Computed values

| Crystal | Space group | Method | DOS at EF [per eV per atom] |
|---|---|---|---|
| LaNiZn | P-62m, hexagonal | r2SCAN meta-GGA | 0.70 |
| SrYIn6 | P4/mmm | r2SCAN meta-GGA | 0.50 |
| Pd3Cu | Imm2, orthorhombic | r2SCAN meta-GGA | 1.05 |
| MnIr4Al3 | I4/mmm, tetragonal | r2SCAN meta-GGA | 0.16 |
| Ba2PtAu3In4 | P-4m2, tetragonal | r2SCAN meta-GGA | 0.51 |
| Hf2TiIr3 | Immm | r2SCAN meta-GGA | 0.36 |
| CaAu6Ga3 | P1, triclinic | r2SCAN meta-GGA | 0.30 |
| ScRuIn5 | P4/mmm, tetragonal | r2SCAN meta-GGA | 0.42 |
| Sc2HfCo2 | Cmmm | r2SCAN meta-GGA | 0.50 |
| Mg9InSn2 | P4/mmm, tetragonal | r2SCAN meta-GGA | 0.32 |
| Ca2AgIn3 | Pmm2, orthorhombic | r2SCAN meta-GGA | 0.36 |
| YNi2 | P6/mmm, hexagonal | r2SCAN meta-GGA | 0.35 |
| Sr3Pd4Si4 | Immm, orthorhombic | r2SCAN meta-GGA | 0.44 |
| YSc2 | Cm, monoclinic | r2SCAN meta-GGA | 0.88 |
| Ca6Pd5Ag | Cmmm, orthorhombic | r2SCAN meta-GGA | 0.29 |
| YIr6Ge4 | P-6m2, hexagonal | r2SCAN meta-GGA | 0.32 |